When Cd$_{2}$B$_{2}$O$_{5}$ (P-1) (+0.5% biaxial strain in the (010) plane) is calculated with PBE, the longest Cd–X distance (X = first-shell neighbor) is 2.571 Å and the strain perpendicular to the (010) plane is -0.551 %.

We ran LDA on t-LaVO$_{4}$ (remark: doubtful) and found that its directionally averaged hole effective mass (harmonic mean) is 1.448 m_e.